First-principles data

[r²SCAN+rVV10] a-SiO2 slab with 4.1 surface OH per nm², reaction W(CO)6 → W(CO)5* + CO, lateral cell area: 1.45 nm² (remark: this method missed its lab check on barriers; one patch of a glass that a learned potential made; the slab has a lower form): activation barrier (from the adsorbed state) = 1.35 eV, transition-state energy (relative to the separated reactants) = 0.58 eV
[r²SCAN+rVV10] clean (0001) surface of ruthenium, reaction Ru(dmpd)2 → C14H21Ru* + H* (by C-H scission; Ru(dmpd)2 = bis(2,4-dimethylpentadienyl)ruthenium), lateral cell area: 1.01 nm² (remark: this method missed its lab check on barriers; crowded by its periodic images; the adsorbed molecule has a nearly broken bond): activation barrier (from the adsorbed state) = 0.06 eV
[r²SCAN+rVV10] Si(100)-(2×1), with one Cl on each dimer atom, etch step (*Si)SiCl3 → *SiCl + SiCl2(g) (SiCl2 leaving; once the site has reacted with 2 Cl2; Ge in place of one of the site's Si neighbours), 1.18 nm² cell (remark: this method missed its lab check on barriers; includes the strain of a crowded layer): activation barrier = 0.92 eV, reverse barrier (from the adsorbed products) = 0.23 eV, overall barrier (largest rise from any state to a later one, desorption included) = 0.93 eV
[HSE06-D3(BJ)//r²SCAN+rVV10 with a ωB97M-V cluster correction] (0001) face of beta-Si3N4 bearing 6.0 fluorine atoms and 6.0 NH groups per square nanometer, etch step (*N)2SiF2 + HF(g) → (*N)SiF3 + *NH (HF breaking the Si-N back bond; once the site has reacted with 1 HF; the site also has a dative bond to *NH2), periodic slab with a lateral area of 1.50 nm² (remark: r2SCAN+rVV10 missed its lab check on barriers; a lower adsorbed state, with the proton already passed, may exist): activation barrier (from the adsorbed state) = 1.07 eV
[r²SCAN+rVV10] hydroxylated monoclinic ZrO2(-111), with 2.3 terminal OH, 2.3 bridging OH and 2.3 H2O per nm², reaction O-H* + HfCl4 → O-HfCl3* + HCl (first ligand exchange), periodic cell with a 1.33 nm² cross section (remark: this method missed its lab check on barriers; a higher saddle may lie on the way; a lower path may exist; other bonds change too): activation barrier (from the adsorbed state) = 1.59 eV
[rev-vdW-DF2//r²SCAN+rVV10] a-Ta2O5 slab with 4.7 surface OH per nm², reaction O-H* + MoOCl4 → O-MoCl4(OH)*, lateral cell area: 1.27 nm² (remark: r2SCAN+rVV10 missed its lab check on barriers; includes a surface proton's move; one patch of a glass that a learned potential made; the slab has a lower form): activation barrier (from the adsorbed state) = 0.74 eV
[r²SCAN+rVV10] Si0.5Ge0.5(100) 2×1 with a single F bonded to each dimer atom, etch step (*Si)SiF3 + F(g) → *Si• + SiF4(g) (F• breaking the last Si-Si back bond; once the site has reacted with 2 F2), starting bonds around one Si of the site, in Å: r(Si–F) = 1.56, 1.59 and 1.60, r(Si–Si) = 2.34, lateral cell area 1.22 nm² (remark: this method missed its lab check on barriers; no saddle was found; one random arrangement of the alloy; semilocal DFT tends to lower or remove radicals' barriers): activation barrier (from the start of the path) = 0.00 eV
[rev-vdW-DF2//r²SCAN+rVV10] Cu2O(100) with 5.6 bridging OH/nm² (model of native copper oxide), reaction Mo(MeCp)(CO)2(NO) → C8H6MoNO3* + H* (by C-H scission; Mo(MeCp)(CO)2(NO) = dicarbonyl(methylcyclopentadienyl)(nitrosyl)molybdenum), lateral cell area: 1.43 nm² (remark: r2SCAN+rVV10 missed its lab check on barriers; a lower path may exist): activation barrier (from the adsorbed state) = 1.70 eV, transition-state energy (relative to the separated reactants) = 0.98 eV
[r²SCAN+rVV10] hydroxylated m-HfO2(-111) (2.3 terminal OH nm⁻², 2.3 bridging OH nm⁻²), reaction O-H* + HfCp2Me2 → O-Hf(C5H5)2Me* + CH4 (first ligand exchange), 1.31 nm² slab cell (remark: this method missed its lab check on barriers): activation barrier (from the adsorbed state) = 0.42 eV, transition-state energy (relative to the separated reactants) = -0.80 eV, reverse barrier (from the adsorbed products) = 2.14 eV, overall barrier (largest rise from any state to a later one, desorption included) = 0.42 eV
[r²SCAN on r²SCAN+rVV10 geometries] Si2N2O in the amorphous state, reaction Si-N + NH3 → Si-NH2 + H-N of one molecule with one Si-N bond, for the bond with the lowest-energy transition state found (remark: barely checked against measurements; a learned potential made the glass; probably about 0.2 eV too low, to judge by coupled cluster on molecules): activation barrier (from the molecule's lowest state beside the bond) = 0.43 eV
[optB88-vdW//r²SCAN+rVV10] amorphous WO3, OH coverage 4.1 nm⁻² (native WOx model), reaction Hf(MeCp)2Me2 → Hf(MeCp)2Me* + Me* (Hf(MeCp)2Me2 = dimethylbis(methylcyclopentadienyl)hafnium), lateral cell area: 1.46 nm² (remark: r2SCAN+rVV10 missed its lab check on barriers; one patch of a glass that a learned potential made): activation barrier (from the adsorbed state) = 0.76 eV, transition-state energy (relative to the separated reactants) = -0.42 eV
[PBE0-D3(BJ) on r²SCAN+rVV10 geometries] hydrogenated amorphous silicon nitride (a-SiN:H, 20 at.% H, Si44N62H26 supercell), reaction Si-N + H2S → Si-SH + H-N of one molecule with one Si-N bond, for the bond with the lowest-energy transition state found (remark: barely checked against measurements; the glass is a bond-switching model; probably about 0.2 eV too low, to judge by coupled cluster on molecules): activation barrier (from the molecule's lowest state beside the bond) = 0.22 eV
[RPBE//r²SCAN+rVV10] clean (111) surface of platinum, reaction HfCp2Me2 → Hf(C5H5)2Me* + Me* (HfCp2Me2 = bis(cyclopentadienyl)dimethylhafnium), lateral cell area: 1.07 nm² (remark: r2SCAN+rVV10 missed its lab check on barriers; a lower path may exist; a lower, reacted state exists; its electronic state is in doubt): activation barrier (from the adsorbed state) = 0.45 eV
[HSE06-D3(BJ)//r²SCAN+rVV10] clean GaP(001)-(2×4) with surface heterodimers, reaction SiH4(g) → SiH3* + H* (dissociative adsorption; SiH3 goes to the P atom and H to the Ga atom) at the two atoms of one dimer (bare Ga and bare P), 2.36 nm² slab cell (remark: r2SCAN+rVV10 missed its lab check on barriers): activation barrier (from the adsorbed state) = 0.58 eV, transition-state energy (relative to the separated reactants) = 0.28 eV, reverse barrier = 1.31 eV, overall barrier (largest rise from any state to a later one) = 0.58 eV
[r²SCAN+rVV10] a-MoO3 with 4.1 OH/nm² (Mo native oxide model), reaction O-H* + HfCl4 → O-HfCl3* + HCl, lateral cell area: 1.46 nm² (remark: this method missed its lab check on barriers; one patch of a glass that a learned potential made): activation barrier (from the adsorbed state) = 0.48 eV, transition-state energy (relative to the separated reactants) = -0.68 eV
[rev-vdW-DF2//r²SCAN+rVV10] clean TiN(100) surface, reaction Mo(NtBu)2(NMe2)2 → Mo(NtBu)2(NMe2)* + NMe2* (Mo(NtBu)2(NMe2)2 = bis(tert-butylimido)bis(dimethylamido)molybdenum) at a full inhibitor layer of aniline (bound by aniline → C6H6N* + ½ H2; 4.5 per nm²), lateral cell area: 1.78 nm² (remark: not checked against measurements; from a constrained structure, not a true saddle; its electronic state is in doubt): activation barrier (from the adsorbed state) = 5.78 eV
[RPBE//r²SCAN+rVV10] clean Ge(001)-(2×1), reaction SiH4(g) → SiH3* + H* (dissociative adsorption) at neighbouring atoms of two dimers in one row (bare Ge and bare Ge), 2.56 nm² slab cell (remark: r2SCAN+rVV10 missed its lab check on barriers; a lower path may exist): activation barrier (from the adsorbed state) = 0.48 eV, transition-state energy (relative to the separated reactants) = 0.70 eV, reverse barrier = 1.34 eV, overall barrier (largest rise from any state to a later one) = 0.70 eV
[RPBE//r²SCAN+rVV10] clean (111) surface of copper, reaction Ta(NMe2)5 → Ta(NMe2)4* + NMe2* (Ta(NMe2)5 = pentakis(dimethylamido)tantalum), lateral cell area: 0.88 nm² (remark: r2SCAN+rVV10 missed its lab check on barriers; crowded by its periodic images): activation barrier (from the adsorbed state) = 2.60 eV, transition-state energy (relative to the separated reactants) = 3.33 eV
[PBE0-D3(BJ) on r²SCAN+rVV10 geometries] Si36N22C28H54 model of a-SiCN:H at 39 at% H, reaction Si-N + HBr → Si-Br + H-N of one molecule with one Si-N bond, for the bond with the lowest-energy transition state found (remark: barely checked against measurements; the glass is a bond-switching model; probably about 0.2 eV too low, to judge by coupled cluster on molecules): activation barrier (from the molecule's lowest state beside the bond) = 0.32 eV
[rev-vdW-DF2//r²SCAN+rVV10] chlorinated α-Al2O3(0001), with 5.1 terminal Cl and 5.1 bridging OH per nm², etch step *AlCl + *OH + HCl(g) → *AlCl-Cl + H2O(g) (HCl turning OH into H2O), lateral cell area of 1.37 nm² (remark: not checked against measurements): activation barrier (from the adsorbed state) = 1.30 eV, transition-state energy (relative to the separated reactants) = 1.13 eV
[r²SCAN+rVV10] F-covered Ir(111) (1.0 F atoms per nm² on the terrace), etch step *Ir + *F → IrF(g) (the Ir is an adatom, and takes F from the terrace), lateral cell area of 1.02 nm² (remark: not checked against measurements; another form of the site takes a further ligand with no barrier; the saddle may be that of another motion): activation barrier = 0.27 eV, reverse barrier (from the adsorbed products) = 0.48 eV
[r²SCAN+rVV10] clean AlN(0001) with N adatoms, reaction 2 N (adatoms) → N2(g) (desorption of a group V dimer) at two adatoms in neighbouring hollows (bare N and bare N), not counting the cost of moving one adatom there from the 2×2 pattern, 1.00 nm² cell (remark: not checked against measurements; its electronic state is in doubt; the products lie above the transition state; the saddle covers only part of the step): activation barrier = 3.25 eV
[r²SCAN+rVV10] W(110) with a (2×1) overlayer of 0.5 ML O in threefold hollow sites, reaction Hf(NEtMe)4 → C12H31HfN4* + H* (by C-H scission, on the surface's metal atoms; Hf(NEtMe)4 = tetrakis(ethylmethylamido)hafnium), lateral cell area: 1.13 nm² (remark: this method missed its lab check on barriers; crowded by its periodic images): activation barrier (from the adsorbed state) = 0.48 eV, transition-state energy (relative to the separated reactants) = -2.25 eV
[r²SCAN+rVV10] clean GaN (10-10), reaction NH3(g) → NH2* + H* (dissociative adsorption; NH2 goes to the Al atom and H to the N atom) at two bonded surface atoms (bare Al and bare N), 1.32 nm² slab cell (remark: this method missed its lab check on barriers): activation barrier (from the adsorbed state) = 0.82 eV, transition-state energy (relative to the separated reactants) = -1.20 eV